DFT results

At the vdW-DF-cx level, Ti2TaNbTe2 (space group No. 99) (remark: doubtful: it includes the strain energy of another functional's geometry) shows an energy of mixing from TiNbTe and TiTaTe in the P4/nmm structure of 0.500 meV/atom.